| Crystal | Symmetry | Method | Result | expt. |
|---|---|---|---|---|
| HgSbF3 | R3m | optB86b-vdW | density ρ 5.88 g cm⁻³; ΔE vs. competing phases 106 meV atom⁻¹ | - |
| Li2In3 | P4/mmm | r2SCAN | density ρ 5.65 g cm⁻³; atomisation energy per atom 2.35 eV/atom; N(E_F) 0.355 per eV per atom | - |
| WNbLiO6 | R3, #146 | r2SCAN | density ρ 6.01 g cm⁻³; ΔE vs. competing phases 12 meV atom⁻¹; atomisation energy per atom 6.24 eV/atom | - |
| BeICl | Pbam, #55 | r2SCAN+rVV10 | density ρ 3.15 g cm⁻³; ΔE vs. competing phases 37 meV atom⁻¹; atomisation energy per atom 3.36 eV/atom | - |
| ordered CoAs0.75P2.25 | R3, #146 | r2SCAN | density ρ 5.13 g cm⁻³; ΔE vs. competing phases 22 meV atom⁻¹; atomisation energy per atom 4.06 eV/atom | - |
| CrBr2 | P42/mnm | r2SCAN+rVV10 | density ρ 4.34 g cm⁻³; ΔE vs. competing phases 20 meV atom⁻¹; atomisation energy per atom 3.20 eV/atom | CrBr2 (C2/m): density 4.37 g/cm³, cohesive energy 3.18 eV per atom (heats of formation) |
| Sn3Ra | P63/mmc, #194 | r2SCAN | density ρ 7.07 g cm⁻³; atomisation energy per atom 3.24 eV/atom; N(E_F) 0.436 per eV per atom | - |
| Ni2CaAs2 | I4/mmm, #139 | PBE | density ρ 6.07 g cm⁻³; ΔE vs. competing phases -36 meV atom⁻¹; atomisation energy per atom 4.14 eV/atom; N(E_F) 0.50 per eV per atom | - |